r2SCAN meta-GGA predicts that the V_{Hf} defect in monoclinic HfO2 (charge -4, atom: Hf with 7 O at 1.93 to 2.41 Å, 3.1 Å from the defect) has a ground-state q_Bader(Hf) of 2.61 e and a change in Hf Bader charge relative to the perfect crystal of -0.04 e.